First-principles data

According to HSE06 hybrid DFT, the Br6 Sn1 Zr1(11-20) surface [R-3, rhombohedral] (17.1 Å film) has an ionization potential of 7.2 eV. According to HSE06 hybrid DFT, Al10 Co1 Cu1 W4 [Pmmm, orthorhombic] (remark: doubtful: it includes the strain energy of another functional's geometry) has a formation energy per atom of -0.2 eV atom⁻¹.